First-principles data

1. Si-site Pt complexed with H in the vicinity of the Si(001)–Si3N4 interface, distance from interface 1 into the Si: 3.9 Å: HSE06 (remark: one site in one model; this method missed its lab check) isotropic Pt-195 hyperfine coupling of the atom with the most spin (charge state -2) -61.5 MHz